First-principles data

According to PBEsol+DMFT, a Mg_Mn center in L12 MnNi₃ (space group Pm3̄m) (25% Mg doping) has a highest long-lived on-site d-electron moment in the paramagnetic (PM) phase of 3.291 Bohr magnetons and a max. instantaneous d moment of 3.507 Bohr magnetons.
At the PBEsol+DMFT level, tetragonal CrRhPt₁₄ (space group P4/mmm) shows a highest long-lived on-site d-electron moment in the paramagnetic (PM) phase of 3.320 Bohr magnetons and a max. instantaneous d moment of 3.603 Bohr magnetons.
According to PBEsol+DMFT, AgMnBr3 (space group C2/m) has a highest long-lived on-site d-electron moment in the paramagnetic (PM) phase of 4.879 Bohr magnetons and a max. instantaneous d moment of 4.891 Bohr magnetons.
According to PBEsol+DMFT, monoclinic ordered VSe₀.₇₅S₁.₂₅ (space group Cm) has a highest long-lived on-site d-electron moment in the paramagnetic (PM) phase of 0.588 Bohr magnetons, a max. instantaneous d moment of 1.886 Bohr magnetons and a quasiparticle mass enhancement 1/Z of 1.506.
At the PBEsol+DMFT level, a Mn_Cu center in stannite copper cadmium tin selenide (10% Mn doping) shows a highest long-lived on-site d-electron moment in the paramagnetic (PM) phase of 4.790 Bohr magnetons and a max. instantaneous d moment of 4.813 Bohr magnetons.
At the PBEsol+DMFT level, a (110) film of LiCaCoH6 (about 9 Å thick) shows a highest long-lived on-site d-electron moment in the paramagnetic (PM) phase of 0.036 Bohr magnetons and a max. instantaneous d moment of 1.188 Bohr magnetons.
According to PBEsol+DMFT, Mn substituting for Ru in B20 RuGe (space group P213) (1 in 16) has a highest long-lived on-site d-electron moment in the paramagnetic (PM) phase of 4.056 Bohr magnetons and a max. instantaneous d moment of 4.194 Bohr magnetons.
According to PBEsol+DMFT, monoclinic CrFe₅Ni₆ (100) (space group C2/m) (film thickness 6.1 Å) has a highest long-lived on-site d-electron moment in the paramagnetic (PM) phase of 2.403 Bohr magnetons and a max. instantaneous d moment of 2.678 Bohr magnetons.
According to PBEsol+DMFT, tetragonal Fe₅PtPd₄ (space group P4/mmm) has a highest long-lived on-site d-electron moment in the paramagnetic (PM) phase of 2.725 Bohr magnetons and a max. instantaneous d moment of 2.886 Bohr magnetons.
At the PBEsol+DMFT level, a Mo_V center in triclinic Bi₄V₂O₁₁ (space group P1̄) (1 of 4 replaced) shows a highest long-lived on-site d-electron moment in the paramagnetic (PM) phase of 0.704 Bohr magnetons and a max. instantaneous d moment of 1.635 Bohr magnetons.
According to PBEsol+DMFT, Al substituting for Mn in B2 NiMn (space group Pm-3m) (1 in 16) has a highest long-lived on-site d-electron moment in the paramagnetic (PM) phase of 3.640 Bohr magnetons and a max. instantaneous d moment of 3.773 Bohr magnetons.
At the PBEsol+DMFT level, a neutral Mn vacancy in MnO2 (space group Pnnm) (24-atom cell) shows a highest long-lived on-site d-electron moment in the paramagnetic (PM) phase of 2.794 Bohr magnetons and a max. instantaneous d moment of 3.042 Bohr magnetons.
At the PBEsol+DMFT level, tetragonal chromium(III) phosphide (space group I4₁md) shows a highest long-lived on-site d-electron moment in the paramagnetic (PM) phase of 0.347 Bohr magnetons, a max. instantaneous d moment of 1.885 Bohr magnetons and a quasiparticle mass enhancement 1/Z of 1.349.
According to PBEsol+DMFT, monoclinic InMnF₃ (space group C2/m) (remark: not the ground state) has a highest long-lived on-site d-electron moment in the paramagnetic (PM) phase of 4.917 Bohr magnetons and a max. instantaneous d moment of 4.925 Bohr magnetons.
At the PBEsol+DMFT level, orthorhombic Nb₂V₃W₃ (space group Cmmm) shows a highest long-lived on-site d-electron moment in the paramagnetic (PM) phase of 0.369 Bohr magnetons, a max. instantaneous d moment of 1.887 Bohr magnetons and a quasiparticle mass enhancement 1/Z of 1.222.
At the PBEsol+DMFT level, a Zn_Ga center (9-fold site) in tetragonal MnGa₅ (space group I4/mcm) (1 of 20 replaced) shows a highest long-lived on-site d-electron moment in the paramagnetic (PM) phase of 2.239 Bohr magnetons and a max. instantaneous d moment of 2.765 Bohr magnetons.
According to PBEsol+DMFT, a V_Ni⁰ center (4-fold site) in tetragonal AgNi₅Te₈ (space group I4̄m2) (28-atom simulation cell) has a highest long-lived on-site d-electron moment in the paramagnetic (PM) phase of 0.110 Bohr magnetons and a max. instantaneous d moment of 1.018 Bohr magnetons.
According to PBEsol+DMFT, a Cu_Ir center (6-fold site) in cubic Mn₄Ir₇Ge₆ (space group Im3̄m) (1 of 14 replaced) (remark: not the ground state) has a highest long-lived on-site d-electron moment in the paramagnetic (PM) phase of 3.845 Bohr magnetons and a max. instantaneous d moment of 3.955 Bohr magnetons.
According to PBEsol+DMFT, a vanadium dopant on an Al site in aluminium antimonide (1 of 16 replaced) has a highest long-lived on-site d-electron moment in the paramagnetic (PM) phase of 2.504 Bohr magnetons and a max. instantaneous d moment of 2.803 Bohr magnetons.
At the PBEsol+DMFT level, Sb substituting for Si in Fe2Si (space group P-3m1) (8.33% Sb) shows a highest long-lived on-site d-electron moment in the paramagnetic (PM) phase of 2.342 Bohr magnetons and a max. instantaneous d moment of 2.605 Bohr magnetons.
According to PBEsol+DMFT, cubic ZrFeRhGa (110) (space group F4̄3m) (film thickness 4.3 Å) has a highest long-lived on-site d-electron moment in the paramagnetic (PM) phase of 1.443 Bohr magnetons, a max. instantaneous d moment of 2.174 Bohr magnetons and a quasiparticle mass enhancement 1/Z of 2.681.
According to PBEsol+DMFT, rhombohedral NiAgF₂ (space group R3̄m) has a highest long-lived on-site d-electron moment in the paramagnetic (PM) phase of 1.938 Bohr magnetons and a max. instantaneous d moment of 1.954 Bohr magnetons.
According to PBEsol+DMFT, the (10-10) surface of GdPdAl (space group P-62m) (18.5 Å film) has a highest long-lived on-site d-electron moment in the paramagnetic (PM) phase of 0.003 Bohr magnetons, a max. instantaneous d moment of 0.767 Bohr magnetons and a quasiparticle mass enhancement 1/Z of 1.002.
According to PBEsol+DMFT, an Ag_Cu center in tetragonal MgMnCu₂S₄ (space group I4̄2m) (1 of 8 replaced) has a highest long-lived on-site d-electron moment in the paramagnetic (PM) phase of 3.236 Bohr magnetons and a max. instantaneous d moment of 3.509 Bohr magnetons.
At the PBEsol+DMFT level, Se substituting for S (4-fold site) in V4AlS8 (space group F-43m) (1 in 16) shows a highest long-lived on-site d-electron moment in the paramagnetic (PM) phase of 0.947 Bohr magnetons and a max. instantaneous d moment of 2.017 Bohr magnetons.
At the PBEsol+DMFT level, tetragonal SmRh₂B₂C (100) (space group I4/mmm) (film thickness 3.8 Å) shows a highest long-lived on-site d-electron moment in the paramagnetic (PM) phase of 0.055 Bohr magnetons, a max. instantaneous d moment of 1.196 Bohr magnetons and a quasiparticle mass enhancement 1/Z of 1.058.
At the PBEsol+DMFT level, a Na_Ca center in trigonal CaYNi₂As₂ (space group P3̄m1) (1 of 4 replaced) shows a highest long-lived on-site d-electron moment in the paramagnetic (PM) phase of 0.089 Bohr magnetons and a max. instantaneous d moment of 0.959 Bohr magnetons.
At the PBEsol+DMFT level, rhombohedral Zn₂Al₃MnS₈ (space group R3̄m) shows a highest long-lived on-site d-electron moment in the paramagnetic (PM) phase of 3.896 Bohr magnetons and a max. instantaneous d moment of 4.026 Bohr magnetons.
According to PBEsol+DMFT, Au substituting for Ir (14-fold site) in MgTi2CrIr2Al2 (space group P-4m2) (1 in 8) has a highest long-lived on-site d-electron moment in the paramagnetic (PM) phase of 1.361 Bohr magnetons and a max. instantaneous d moment of 2.281 Bohr magnetons.
According to PBEsol+DMFT, the (10-11) surface of SrMn2F6 (space group P-31m) (10.5 Å film) has a highest long-lived on-site d-electron moment in the paramagnetic (PM) phase of 4.920 Bohr magnetons and a max. instantaneous d moment of 4.928 Bohr magnetons.
According to PBEsol+DMFT, filled Re3B-type V₃PN (110) (film thickness 5.9 Å) has a highest long-lived on-site d-electron moment in the paramagnetic (PM) phase of 0.528 Bohr magnetons, a max. instantaneous d moment of 1.973 Bohr magnetons and a quasiparticle mass enhancement 1/Z of 1.407.
At the PBEsol+DMFT level, monoclinic CsCr₅S₈ (space group C2/m) (remark: not the ground state) shows a highest long-lived on-site d-electron moment in the paramagnetic (PM) phase of 3.081 Bohr magnetons and a max. instantaneous d moment of 3.300 Bohr magnetons.